- rhombohedral Li3In2(PO4)3: HSE06 computed band gap 5.92 eV
- K2MnCrCl6 in I4/m, #87: HSE06 max abs(m) in Mn atomic spheres 4.46 μ_B, max abs(m) in Cr atomic spheres 3.47 μ_B
- MgAgZnAl in F-43m, #216: r2SCAN average volume per atom 16.5 Å^3/atom
- SrSnF6 in R-3m, #166: r2SCAN+SOC hole-band spin splitting 0.00 meV, valence-band linear Rashba/Dresselhaus spin-splitting coefficient 0.00 eV Å, CB spin splitting 0.00 meV, conduction band spin splitting parameter α_c 0.00 eV Å